{"formula": "OsFeNa2O6", "sg": "#12", "xc": "r²SCAN+U", "formation energy [eV per atom]": -1.58}
{"formula": "PaLa2K3Se6", "sg": "#12", "xc": "r²SCAN+rVV10", "formation energy [eV per atom]": -1.90}
{"formula": "PdBr4Cl", "sg": "#2", "xc": "r²SCAN+rVV10", "formation energy [eV per atom]": -0.21}
{"formula": "V4Pt5Au", "sg": "P4/mmm", "xc": "r2SCAN", "formation energy [eV per atom]": -0.54}
{"formula": "ZnK2GeTe4", "sg": "#121", "xc": "r²SCAN+rVV10", "formation energy [eV per atom]": -0.72}
{"formula": "Mg4Pt15Zn", "sg": "P4/mmm", "xc": "r2SCAN", "formation energy [eV per atom]": -0.57}
{"formula": "PuUK2O6", "sg": "#225", "xc": "r2SCAN", "formation energy [eV per atom]": -3.03}
{"formula": "AlMgB4", "sg": "#71", "xc": "r2SCAN", "formation energy [eV per atom]": -0.15}
{"formula": "PdLa6Se5", "sg": "#12", "xc": "r²SCAN+rVV10", "formation energy [eV per atom]": -2.01}
{"formula": "PdHg2Tl2Br8", "sg": "#12", "xc": "r²SCAN+rVV10", "formation energy [eV per atom]": -0.66}
{"formula": "C12H14CoF2N2O8", "sg": "#12", "xc": "r²SCAN+rVV10", "formation energy [eV per atom]": -0.64}
{"formula": "Li3Mn2(HP2O7)(P2O7)", "sg": "P1", "xc": "r²SCAN+U", "formation energy [eV per atom]": -2.41}
{"formula": "AlMg3Sc4", "sg": "#166", "xc": "r2SCAN", "formation energy [eV per atom]": -0.16}
{"formula": "Ga6Zn12Mg", "sg": "#148", "xc": "r2SCAN", "formation energy [eV per atom]": 0.06}
{"formula": "GaIn2Sr4", "sg": "#166", "xc": "r2SCAN", "formation energy [eV per atom]": -0.40}
{"formula": "Pu2PaCs2Se6", "sg": "#12", "xc": "r²SCAN+rVV10", "formation energy [eV per atom]": -1.78}
{"formula": "Y10Si6B", "sg": "#162", "xc": "r2SCAN", "formation energy [eV per atom]": -0.72}
{"formula": "YCe3Rb3S8", "sg": "#166", "xc": "r²SCAN+rVV10", "formation energy [eV per atom]": -2.12}
{"formula": "CeKBr4", "sg": "#12", "xc": "r²SCAN+rVV10", "formation energy [eV per atom]": -2.06}
{"formula": "KCsSeO3", "sg": "#164", "xc": "r2SCAN", "formation energy [eV per atom]": -1.61}
{"formula": "Ba3LuYS6", "sg": "R-3c", "xc": "r²SCAN+rVV10", "formation energy [eV per atom]": -2.49}
{"formula": "InPt4Ce", "sg": "#216", "xc": "r2SCAN", "formation energy [eV per atom]": -0.88}
{"formula": "Hf2ScCa3P6", "sg": "#12", "xc": "r2SCAN", "formation energy [eV per atom]": -1.43}
{"formula": "Ba2BiMnS5", "sg": "Cmc21", "xc": "r²SCAN+rVV10", "formation energy [eV per atom]": -1.48}